Calculated properties

Crystal, Case, Theory, Remark, Result
N substituting for O near the a-Al2O3/a-InGaZnO4 interface, "d = 1.8 Å from interface 2 into a-InGaZnO4, first shell 2 In / 2 Zn", HISS, one site in one model; the glass itself may hold the carrier; includes a wider rearrangement of the stack; not converged with the cell's size; an unsure charge correction; the same calculation in HSE06 missed its lab check, "E(+4/-1) − E_V, with E_V of amorphous InGaZnO4 2.69 eV"
Cu substituting for Ga near the a-SiO2/a-InGaZnO4 interface, "z = 2.8 Å into amorphous InGaZnO4, with z = 0 at interface 1", HISS, one site in one model; includes a wider rearrangement of the stack; involves a charge at which the stack's own anions bond to each other, "E(+1/-1) − E_V, with E_V of amorphous InGaZnO4 1.47 eV"